Simulation summary

* trigonal AlInNSb (P3m1), (11$\bar{2}$0) face, 5.9 Å film: r2SCAN+SOC electron affinity 4.80 eV
* LuF3 (P-3m1), (11-20) surface, 5.8 Å film: DFT (PBEsol) electron affinity 1.69 eV
* SnSb2S2Te2, sheet, under -0.5% of biaxial strain in its plane: r2SCAN meta-GGA (remark: doubtful) electron affinity 3.95 eV
* chalcopyrite silver gallium sulfide (I$\bar{4}$2d), (1 1 0) face, 10.2 Å film: PW91 electron affinity 4.45 eV